Simulation summary

r2SCAN+rVV10 run on triclinic molybdenum oxytetrachloride (No. 2) finished: theoretical smallest direct gap = 1.61 eV
HSE06 run on triclinic C₃H₉Cl₂N₅ (No. 2) finished: theoretical smallest direct gap = 5.04 eV, theoretical fundamental gap including spin–orbit effects = 5.00 eV
HSE06 run on monoclinic AgMnCl₅ (No. 9) finished: theoretical smallest direct gap = 1.54 eV
HSE06 run on CsAuPo (Pmma) finished: theoretical smallest direct gap = 1.62 eV, theoretical fundamental gap including spin–orbit effects = 1.26 eV, theoretical direct band gap with SOC = 1.32 eV
HSE06 run on orthorhombic LiYb(CN₂)₂ (No. 60) finished: theoretical smallest direct gap = 2.99 eV
r2SCAN run on orthorhombic Bi₂CuSbS₅ (No. 36) finished: theoretical smallest direct gap = 0.75 eV, theoretical fundamental gap including spin–orbit effects = 0.38 eV
HSE06 run on monoclinic RbCoZrSe₃ (No. 11) finished: theoretical smallest direct gap = 1.13 eV
HSE06 run on monoclinic PbFe₂V₂O₈F₂ (No. 12) finished: theoretical smallest direct gap = 3.13 eV, theoretical fundamental gap including spin–orbit effects = 3.11 eV
r2SCAN+rVV10 run on Cs3Bi2NpS6 (C2/m) finished: theoretical smallest direct gap = 1.09 eV, theoretical fundamental gap including spin–orbit effects = 0.39 eV
HSE06 run on rhombohedral Mn₃Sn₂V(PO₄)₆ (No. 146) finished: theoretical smallest direct gap = 2.28 eV, theoretical fundamental gap including spin–orbit effects = 2.27 eV
HSE06 run on trigonal LiMnPuO₆ (No. 163) finished: theoretical smallest direct gap = 2.58 eV
HSE06 run on monoclinic Na₂Li₂IrO₄ (No. 12) finished: theoretical smallest direct gap = 1.60 eV
HSE06 run on trigonal Ba₃CaU₂S₉ (No. 164) finished: theoretical smallest direct gap = 2.13 eV
HSE06 run on triclinic RbPuH₂Br₈ (No. 2) finished: theoretical smallest direct gap = 1.55 eV
GW (G₀W₀@r2SCAN) run on tetragonal Cd₃BeTe₄ (No. 121) finished: theoretical smallest direct gap = 2.35 eV, QP weight at the VBM = 0.78, quasi-particle pole strength at the conduction band bottom = 0.80, theoretical fundamental gap including spin–orbit effects = 2.09 eV, theoretical direct band gap with SOC = 2.09 eV
HSE06 run on monoclinic Na₂Sc₂NpSe₆ (No. 12) finished: theoretical smallest direct gap = 2.41 eV